Calculated properties

Pbcn Hf$_{0.5}$Zr$_{0.5}$O$_2$ (100) slab in vacuum (6 cation layers), indexed with a = 4.9 Å, b = 5.7 Å, c = 5.2 Å, alternating Hf/Zr planes, -3% in-plane biaxial strain, unpassivated; r2SCAN+rVV10 (remark: not checked against measurements; it may have no barrier to the lower form; only metastable); diagonal component of the surface stress tensor along the 5.05 Å cell edge (tension positive) 3.36 N/m; diagonal component of the surface stress tensor perpendicular to the 5.05 Å lattice vector (tension taken as positive) 8.71 N/m; absolute shear surface stress along the 5.05 Å lattice vector 3.07 N/m